DFT results

Formula  System  Method  Remark  Result
rupture of the Si–N bond of SiF3-NHSiH3 (a molecular model of silicon nitride) by the OH⁻ anion together with the N(CH3)4⁺ cation in water  associative reaction path, 1 M etchant as a preformed complex, 3 added explicit waters  PBE0-D3(BJ)/SMD//B3LYP-D4  this method missed its lab check; ωB97M-V's Si-N barriers are far below those from measured etch rates  Gibbs free energy of activation ΔG‡ at 25 °C for the greatest climb from the reactants or any previously reached minimum 54.3 kJ mol⁻¹; log10 of the pseudo-first-order Eyring rate constant per bond in s⁻¹ at 25 °C and 1 mol/L preassociated etchant 3.3
Si–N bond-breaking step in wet etching of silicon nitride by aqueous HF (Si(OH)-NH at one corner of a Si4(NH)6 cage cluster, H at the others)  plus 3 explicit H2O, etchant conc. 1 M, proceeding associatively on a path other than the lowest found  PBE0-D3(BJ)/SMD//B3LYP-D4  this method missed its lab check; ωB97M-V's Si-N barriers are far below those from measured etch rates  Gibbs free energy of activation ΔG‡ at 25 °C for the greatest climb from the reactants or any previously reached minimum 50.8 kJ mol⁻¹
wet chemical oxidation of the Si-Si bond in silicon (cluster model SiHF2-SiH3) by aqueous HO2⁻  reactants plus 3 explicit H2O, etchant conc. 1 M, multistep oxidative route  ωB97M-V/C-PCM//B3LYP-D4  this method missed its lab check; another path, with a much lower barrier, may be taken instead  Gibbs free energy of activation ΔG‡ at 25 °C for the greatest climb from the reactants or any previously reached minimum 39.9 kJ mol⁻¹; decadic logarithm of the Eyring–Polanyi rate per bond in s⁻¹ at 25 °C with etchant at 1 mol dm⁻³ 5.8
Si-Si bond-breaking attack of HF2⁻(aq) on the SiH2(OH)-SiH2SiH3 cluster model of silicon  extra explicit waters: 3, etchant: 1 M, mechanism: associative  PBE0-D3(BJ)/SMD//B3LYP-D4  this method missed its lab check  Gibbs free energy of activation ΔG‡ at 25 °C for the greatest climb from the reactants or any previously reached minimum 57.9 kJ mol⁻¹; decadic logarithm of the Eyring–Polanyi rate per bond in s⁻¹ at 25 °C with etchant at 1 mol dm⁻³ 2.7
HF2⁻-mediated Si–N bond scission in the SiCN model cluster Si(CH2SiH3)(OH)2-NHSiH3 in water  extra explicit waters: 3, etchant: 1 M, mechanism: associative  ωB97M-V/C-PCM//B3LYP-D4  this method missed its lab check; ωB97M-V's Si-N barriers are far below those from measured etch rates  Gibbs free energy of activation ΔG‡ at 25 °C for the greatest climb from the reactants or any previously reached minimum 77.2 kJ mol⁻¹; decadic logarithm of the Eyring–Polanyi rate per bond in s⁻¹ at 25 °C with etchant at 1 mol dm⁻³ -0.7
the aqueous cleavage of the Ge-Ge bond of GeHF2-GeH3 (a cluster model of germanium) by HF2⁻  3 further explicit waters, etchant at 1 mol/L, associative path  LC-ωPBE-D3(BJ)/SMD//B3LYP-D4  this method missed its lab check; B3LYP-D4 and ωB97M-V disagree, so the saddle may be misplaced; ωB97M-V's barriers for Ge and SiGe are far above those from measured etch rates  Gibbs free energy of activation ΔG‡ at 25 °C for the greatest climb from the reactants or any previously reached minimum 154.2 kJ mol⁻¹; decadic logarithm of the Eyring–Polanyi rate per bond in s⁻¹ at 25 °C with etchant at 1 mol dm⁻³ -14.2
oxidation of the Ge–Si bond in the SiGe cluster model Ge(SiH3)(OH)2-SiH3 by HO2⁻ in water  no additional explicit water molecules, 1 M etchant, stepwise oxidation  LC-ωPBE-D3(BJ)/SMD//B3LYP-D4  this method missed its lab check; with so few waters the separated reactants lie too high, so the etchant seems too reactive; ωB97M-V's barriers for Ge and SiGe are far above those from measured etch rates  Gibbs free energy of activation ΔG‡ at 25 °C for the greatest climb from the reactants or any previously reached minimum 52.9 kJ mol⁻¹; decadic logarithm of the Eyring–Polanyi rate per bond in s⁻¹ at 25 °C with etchant at 1 mol dm⁻³ 3.5
the aqueous oxidation of the Si-H bond of Si(AsH2)(SiH3)(OH)-H (a cluster model of silicon with arsenic) by HO2⁻  3 further explicit waters, etchant at 1 mol/L, multistep oxidation  ωB97M-V/C-PCM//B3LYP-D4  this method missed its lab check; probably too high, as this functional overestimates saddles with a long O-O bond  Gibbs free energy of activation ΔG‡ at 25 °C for the greatest climb from the reactants or any previously reached minimum 72.9 kJ mol⁻¹; decadic logarithm of the Eyring–Polanyi rate per bond in s⁻¹ at 25 °C with etchant at 1 mol dm⁻³ 0.0
hydrolytic cleavage of the silicon–oxygen bond of the SiO2 model compound Si(OH)2F-OSiH3 by H3O⁺ in aqueous acid  extra explicit waters: 2, etchant: 1 M, mechanism: associative  DLPNO-CCSD(T)/CBS//B3LYP-D4 plus ωB97M-V/SMD solvation  this method missed its lab check; probably too high, as the hydronium must stay beside the bond  Gibbs free energy of activation ΔG‡ at 25 °C for the greatest climb from the reactants or any previously reached minimum 83.1 kJ mol⁻¹; decadic logarithm of the Eyring–Polanyi rate per bond in s⁻¹ at 25 °C with etchant at 1 mol dm⁻³ -1.8
NH2O⁻-mediated Si–O bond scission in the SiO2 model cluster Si(OH)F2-OSiH3 in water  plus 3 explicit H2O, etchant conc. 1 M, proceeding associatively on a path other than the lowest found  r²SCAN-D4/SMD//B3LYP-D4  this method missed its lab check  Gibbs free energy of activation ΔG‡ at 25 °C for the greatest climb from the reactants or any previously reached minimum 83.4 kJ mol⁻¹
the aqueous cleavage of the Si-N bond of Si(NH2)3-N(SiH3)2 (a cluster model of silicon nitride) by HF with acetic acid  3 further explicit waters, etchant at 1 mol/L, its parts already together, an alternative to the lowest path found, associative path  PBE0-D3(BJ)/SMD//B3LYP-D4  this method missed its lab check; ωB97M-V's Si-N barriers are far below those from measured etch rates  Gibbs free energy of activation ΔG‡ at 25 °C for the greatest climb from the reactants or any previously reached minimum 86.0 kJ mol⁻¹
aqueous-phase hydrolysis of the Si-O linkage by water in the Si(OH)3-OSi(OH)3 cluster representing SiO2  1 further explicit water, in pure water, associative path  LC-ωPBE-D3(BJ)/SMD//B3LYP-D4  this method missed its lab check  Gibbs free energy of activation ΔG‡ at 25 °C for the greatest climb from the reactants or any previously reached minimum 108.6 kJ mol⁻¹; common logarithm of the transition-state theory (TST) rate per bond per second in pure water at 25 °C -6.2
aqueous cleavage of the Hf-O bond of Hf(OH)3-OTi(OH)3 (a cluster model of doped or mixed HfO2) by acid hydrolysis with H3O⁺  with 3 extra water molecules treated explicitly, 1 mol L⁻¹ etchant, via hydrolysis  ωB97M-V/C-PCM//B3LYP-D4  this method missed its lab check; the metal has fewer neighbors than in many solids, so may react far more easily than its film; the metal may hold too few waters; ωB97M-V's barriers on metals are below measured ones; forms with a further bridge, which can be much lower, were left out  Gibbs free energy of activation ΔG‡ at 25 °C for the greatest climb from the reactants or any previously reached minimum 101.4 kJ mol⁻¹; decadic logarithm of the Eyring–Polanyi rate per bond in s⁻¹ at 25 °C with etchant at 1 mol dm⁻³ -5.0
aqueous-phase hydrolysis of the Si-Ge linkage by water in the Si(GeH3)F2-GeH3 cluster representing SiGe  pure water, 3 explicit water molecules added, via the associative pathway  ωB97M-V/C-PCM//B3LYP-D4  this method missed its lab check; ωB97M-V's barriers for Ge and SiGe are far above those from measured etch rates  Gibbs free energy of activation ΔG‡ at 25 °C for the greatest climb from the reactants or any previously reached minimum 78.2 kJ mol⁻¹; common logarithm of the transition-state theory (TST) rate per bond per second in pure water at 25 °C -0.9
the aqueous cleavage of the Si-Sn bond of Si(OH)3-SnH3 (a cluster model of SiGeSn) by water  3 further explicit waters, in pure water, an alternative to the lowest path found, associative path  ωB97M-V/C-PCM//B3LYP-D4  this method missed its lab check  Gibbs free energy of activation ΔG‡ at 25 °C for the greatest climb from the reactants or any previously reached minimum 62.0 kJ mol⁻¹
Ge-Ge bond cleavage in GeH(GeH3)2-GeH3 (a cluster model of germanium) by OH⁻ in aqueous solution  microsolvated by 3 additional H2O, c(etchant) = 1 mol/L, direct path without an adduct  ωB97M-V/C-PCM//B3LYP-D4  this method missed its lab check; ωB97M-V's barriers for Ge and SiGe are far above those from measured etch rates  Gibbs free energy of activation ΔG‡ at 25 °C for the greatest climb from the reactants or any previously reached minimum 106.5 kJ mol⁻¹; decadic logarithm of the Eyring–Polanyi rate per bond in s⁻¹ at 25 °C with etchant at 1 mol dm⁻³ -5.9
Si–N bond rupture upon HF attack on the silicon nitride model compound Si(NH2)(OH)2-NH2 in aqueous media  extra explicit waters: 3, etchant: 1 M, mechanism: associative  LC-ωPBE-D3(BJ)/SMD//B3LYP-D4  this method missed its lab check; ωB97M-V's Si-N barriers are far below those from measured etch rates  Gibbs free energy of activation ΔG‡ at 25 °C for the greatest climb from the reactants or any previously reached minimum 28.7 kJ mol⁻¹; decadic logarithm of the Eyring–Polanyi rate per bond in s⁻¹ at 25 °C with etchant at 1 mol dm⁻³ 7.8
HF-induced Si–O scission in the Si(SiH3)3-OH cluster model of silicon under aqueous conditions  extra explicit waters: 3, etchant: 1 M, mechanism: associative  PBE0-D3(BJ)/SMD//B3LYP-D4  this method missed its lab check  Gibbs free energy of activation ΔG‡ at 25 °C for the greatest climb from the reactants or any previously reached minimum 69.1 kJ mol⁻¹; decadic logarithm of the Eyring–Polanyi rate per bond in s⁻¹ at 25 °C with etchant at 1 mol dm⁻³ 0.7
the aqueous oxidation of the Si-P bond of SiH2(OH)-PH2 (a cluster model of phosphorus-doped silicon) by H2O2  3 further explicit waters, etchant at 1 mol/L, multistep oxidation  ωB97M-V/C-PCM//B3LYP-D4  this method missed its lab check; leaves out a competing branch in which the oxidant splits  Gibbs free energy of activation ΔG‡ at 25 °C for the greatest climb from the reactants or any previously reached minimum 102.6 kJ mol⁻¹; decadic logarithm of the Eyring–Polanyi rate per bond in s⁻¹ at 25 °C with etchant at 1 mol dm⁻³ -5.2
OH⁻ attack on the germanium model cluster GeH(GeH3)2-H in water with cleavage of the Ge–H bond  extra explicit waters: 2, etchant: 1 M, mechanism: associative  PBE0-D3(BJ)/SMD//B3LYP-D4  this method missed its lab check; rough, as its top isn't a saddle; ωB97M-V's barriers for Ge and SiGe are far above those from measured etch rates  Gibbs free energy of activation ΔG‡ at 25 °C for the greatest climb from the reactants or any previously reached minimum 113.7 kJ mol⁻¹; decadic logarithm of the Eyring–Polanyi rate per bond in s⁻¹ at 25 °C with etchant at 1 mol dm⁻³ -7.1
aqueous cleavage of the Si-O bond of Si(OH)2-O in the ring Si(OH)2O(SiH2O)4 (a cluster model of SiO2) by HF with H3O⁺  associative reaction path, 1 M etchant as a preformed complex, 3 added explicit waters  ωB97M-V/C-PCM//B3LYP-D4  this method missed its lab check  Gibbs free energy of activation ΔG‡ at 25 °C for the greatest climb from the reactants or any previously reached minimum 76.7 kJ mol⁻¹; log10 of the pseudo-first-order Eyring rate constant per bond in s⁻¹ at 25 °C and 1 mol/L preassociated etchant -0.7
wet-etch step in which HCl in water breaks the In-O bond of the In2O3 cluster model InF2(H2O)-OIn(OH)2(H2O)  etchant conc. 1 M, its parts pre-associated, 3 added explicit waters, alternate to the lowest path located, metal takes up the entering group first  r²SCAN-D4/SMD//B3LYP-D4  this method missed its lab check; the metal has fewer neighbors than in many solids, so may react far more easily than its film; the metal may hold too few waters; ωB97M-V's barriers on metals are below measured ones; forms with a further bridge, which can be much lower, were left out  Gibbs free energy of activation ΔG‡ at 25 °C for the greatest climb from the reactants or any previously reached minimum 52.4 kJ mol⁻¹
aqueous cleavage of the Si-N bond of SiF2-NH in the ring SiF2NH(SiH2NH)2 (a cluster model of silicon nitride) by HF with H3O⁺  associative reaction path, 1 M etchant as a preformed complex, 3 added explicit waters  ωB97M-V/C-PCM//B3LYP-D4  this method missed its lab check; rough, as its top isn't a saddle; ωB97M-V's Si-N barriers are far below those from measured etch rates  Gibbs free energy of activation ΔG‡ at 25 °C for the greatest climb from the reactants or any previously reached minimum 28.1 kJ mol⁻¹; log10 of the pseudo-first-order Eyring rate constant per bond in s⁻¹ at 25 °C and 1 mol/L preassociated etchant 7.9
aqueous cleavage of the Si-Ge bond of Si(OSiH3)(GeH3)2-GeH3 (a cluster model of SiGe under its native oxide) by water  direct pathway with no adduct intermediate, in pure water, 3 extra water molecules treated explicitly  LC-ωPBE-D3(BJ)/SMD//B3LYP-D4  this method missed its lab check; ωB97M-V's barriers for Ge and SiGe are far above those from measured etch rates  Gibbs free energy of activation ΔG‡ at 25 °C for the greatest climb from the reactants or any previously reached minimum 94.0 kJ mol⁻¹; common logarithm of the transition-state theory (TST) rate per bond per second in pure water at 25 °C -3.7